PBEsol+U gives V3O4F2 (Pmn21) a highest polar LO phonon frequency of 692 1/cm.

r2SCAN+U and HSE06 predicts that Ca2ZrWO6 (P2_1/c) has a highest polar LO phonon frequency of 721 1/cm.

r²SCAN gives ordered Sn0.5Ge0.25Si0.25 (I-42d) a highest polar LO phonon frequency of 344 1/cm.

r²SCAN predicts that PbPdF4 (I4/mcm) has a highest polar LO phonon frequency of 543 1/cm.

r²SCAN gives sodium nitrite (Imm2) a highest polar LO phonon frequency of 1385 1/cm.

r2SCAN and HSE06 predicts that Ba2TmRuO6 (Fm-3m) has a highest polar LO phonon frequency of 716 1/cm.

r²SCAN gives Ca4Al6CrO16 (I-4) a highest polar LO phonon frequency of 986 1/cm.

r2SCAN and HSE06 predicts that La2Cu2O5 (C2/m) has a highest polar LO phonon frequency of 689 1/cm.

r²SCAN gives Y4Se7S (P1) a highest polar LO phonon frequency of 262 1/cm.

r²SCAN gives rubidium difluoroiodate (Pca2_1) a highest polar LO phonon frequency of 858 1/cm.

r2SCAN and r2SCAN+rVV10 gives ZnTe (P6422) a highest polar LO phonon frequency of 206 1/cm. Experimentally, ZnTe (zincblende, F-43m) has a zone-centre LO phonon of 206 cm⁻¹ (single crystal, 298 K, Raman scattering).

r²SCAN predicts that Bi2PdO4 (P4/ncc) has a highest polar LO phonon frequency of 581 1/cm.

r²SCAN gives NaBa4B3N6 (Im-3m) a highest polar LO phonon frequency of 1687 1/cm.

r²SCAN gives SrSi6N8 (Imm2) a highest polar LO phonon frequency of 1177 1/cm.

r²SCAN gives Cu3VSeS3 (R3m) a highest polar LO phonon frequency of 454 1/cm.

r²SCAN predicts that Ba3ZnNb2O9 (P-3m1) has a highest polar LO phonon frequency of 787 1/cm.